{"formula": "Ba3ZrSn2O9", "sg": "P-3m1, #164", "xc": "r2SCAN meta-GGA", "principal component of the electric field gradient at the zirconium site [×10²¹ V/m²]": -0.021, "asymmetry parameter η of the Zr EFG tensor": 0.00, "magnitude of CQ(Zr) [MHz]": 0.087, "maximum zirconium nuclear quadrupole resonance (NQR) frequency [MHz]": 0.026, "principal component of the electric field gradient at the tin site [×10²¹ V/m²]": 0.23, "asymmetry parameter η of the Sn EFG tensor": 0.00}
{"formula": "Rb2KTaSe4", "sg": "I-42m, #121", "xc": "r2SCAN+rVV10", "principal component of the electric field gradient at the rubidium site [×10²¹ V/m²]": -6.85, "asymmetry parameter η of the Rb EFG tensor": 0.20, "magnitude of CQ(Rb) [MHz]": 22.1, "maximum rubidium nuclear quadrupole resonance (NQR) frequency [MHz]": 11.1, "principal component of the electric field gradient at the potassium site [×10²¹ V/m²]": -2.96, "asymmetry parameter η of the K EFG tensor": 0.00}
{"formula": "LaYPdZn", "sg": "Amm2, #38", "xc": "r2SCAN meta-GGA", "principal component of the electric field gradient at the lanthanum site [×10²¹ V/m²]": -3.84, "asymmetry parameter η of the La EFG tensor": 0.19, "magnitude of CQ(La) [MHz]": 19.1, "maximum lanthanum nuclear quadrupole resonance (NQR) frequency [MHz]": 4.09, "principal component of the electric field gradient at the yttrium site [×10²¹ V/m²]": 2.27, "asymmetry parameter η of the Y EFG tensor": 0.18}
{"formula": "Ca4Zn2In", "sg": "R-3m, #166", "xc": "r2SCAN meta-GGA", "principal component of the electric field gradient at the zinc site [×10²¹ V/m²]": -0.83, "asymmetry parameter η of the Zn EFG tensor": 0.00, "magnitude of CQ(Zn) [MHz]": 2.44, "maximum zinc nuclear quadrupole resonance (NQR) frequency [MHz]": 0.733, "principal component of the electric field gradient at the indium site [×10²¹ V/m²]": -0.66, "asymmetry parameter η of the In EFG tensor": 0.00}
{"formula": "Pt5SnGe", "sg": "P4/mmm, #123", "xc": "r2SCAN meta-GGA", "principal component of the electric field gradient at the tin site [×10²¹ V/m²]": 0.62, "asymmetry parameter η of the Sn EFG tensor": 0.00, "principal component of the electric field gradient at the germanium site [×10²¹ V/m²]": 1.30, "asymmetry parameter η of the Ge EFG tensor": 0.00, "magnitude of CQ(Ge) [MHz]": 6.18, "maximum germanium nuclear quadrupole resonance (NQR) frequency [MHz]": 1.03}
{"formula": "FrBiCdCl6", "sg": "P312, #149", "xc": "r2SCAN+rVV10", "principal component of the electric field gradient at the cadmium site [×10²¹ V/m²]": -0.43, "asymmetry parameter η of the Cd EFG tensor": 0.00, "principal component of the electric field gradient at the chlorine site [×10²¹ V/m²]": -8.11, "asymmetry parameter η of the Cl EFG tensor": 0.69, "magnitude of CQ(Cl) [MHz]": 16.0, "maximum chlorine nuclear quadrupole resonance (NQR) frequency [MHz]": 8.62}
{"formula": "YAgS2", "sg": "Pnma, #62", "xc": "r2SCAN meta-GGA", "principal component of the electric field gradient at the silver site [×10²¹ V/m²]": -8.52, "asymmetry parameter η of the Ag EFG tensor": 0.93, "principal component of the electric field gradient at the yttrium site [×10²¹ V/m²]": -3.89, "asymmetry parameter η of the Y EFG tensor": 0.32}
{"formula": "Rb8Fe2O7", "sg": "P2_1/c, #14", "xc": "r2SCAN+U", "principal component of the electric field gradient at the iron site [×10²¹ V/m²]": 3.93, "asymmetry parameter η of the Fe EFG tensor": 0.29}
{"formula": "PtAg2Au5", "sg": "Pbam, #55", "xc": "r2SCAN meta-GGA", "principal component of the electric field gradient at the silver site [×10²¹ V/m²]": 1.36, "asymmetry parameter η of the Ag EFG tensor": 0.35}
{"formula": "TlCuZrTe2S", "sg": "Cmcm, #63", "xc": "r2SCAN+rVV10", "principal component of the electric field gradient at the sulfur site [×10²¹ V/m²]": 3.20, "asymmetry parameter η of the S EFG tensor": 0.06, "magnitude of CQ(S) [MHz]": 5.37, "maximum sulfur nuclear quadrupole resonance (NQR) frequency [MHz]": 2.69}
{"formula": "Mn3Ru", "sg": "Immm, #71", "xc": "r2SCAN meta-GGA", "principal component of the electric field gradient at the ruthenium site [×10²¹ V/m²]": 2.40, "asymmetry parameter η of the Ru EFG tensor": 0.13, "magnitude of CQ(Ru) [MHz]": 26.7, "maximum ruthenium nuclear quadrupole resonance (NQR) frequency [MHz]": 7.97}
{"formula": "CsRb2LaBr6", "sg": "P21/c", "xc": "r2SCAN+rVV10", "principal component of the electric field gradient at the cesium site [×10²¹ V/m²]": 5.00, "asymmetry parameter η of the Cs EFG tensor": 0.85, "magnitude of CQ(Cs) [MHz]": 0.414, "maximum cesium nuclear quadrupole resonance (NQR) frequency [MHz]": 0.082, "principal component of the electric field gradient at the rubidium site [×10²¹ V/m²]": 2.64, "asymmetry parameter η of the Rb EFG tensor": 0.54}
{"formula": "Bi3ScMo2O12", "sg": "C2/c", "xc": "r2SCAN meta-GGA", "principal component of the electric field gradient at the scandium site [×10²¹ V/m²]": -4.17, "asymmetry parameter η of the Sc EFG tensor": 0.04, "magnitude of CQ(Sc) [MHz]": 22.2, "maximum scandium nuclear quadrupole resonance (NQR) frequency [MHz]": 4.76, "principal component of the electric field gradient at the molybdenum site [×10²¹ V/m²]": 4.59, "asymmetry parameter η of the Mo EFG tensor": 0.59}
{"formula": "NbFeB4", "sg": "P6/mmm, #191", "xc": "r2SCAN meta-GGA", "principal component of the electric field gradient at the boron site [×10²¹ V/m²]": 0.53, "asymmetry parameter η of the B EFG tensor": 0.06, "magnitude of CQ(B) [MHz]": 0.515, "maximum boron nuclear quadrupole resonance (NQR) frequency [MHz]": 0.258}
{"formula": "Ag2GaSn", "sg": "P2_1/m, #11", "xc": "r2SCAN meta-GGA", "principal component of the electric field gradient at the silver site [×10²¹ V/m²]": 5.32, "asymmetry parameter η of the Ag EFG tensor": 0.56, "principal component of the electric field gradient at the gallium site [×10²¹ V/m²]": -7.67, "asymmetry parameter η of the Ga EFG tensor": 0.75, "magnitude of CQ(Ga) [MHz]": 31.7, "maximum gallium nuclear quadrupole resonance (NQR) frequency [MHz]": 17.3}
{"formula": "TiNb2Se6", "sg": "C2/m, #12", "xc": "r2SCAN+rVV10", "principal component of the electric field gradient at the titanium site [×10²¹ V/m²]": -3.17, "asymmetry parameter η of the Ti EFG tensor": 0.38, "magnitude of CQ(Ti) [MHz]": 18.9, "maximum titanium nuclear quadrupole resonance (NQR) frequency [MHz]": 4.00, "principal component of the electric field gradient at the niobium site [×10²¹ V/m²]": -6.90, "asymmetry parameter η of the Nb EFG tensor": 0.19}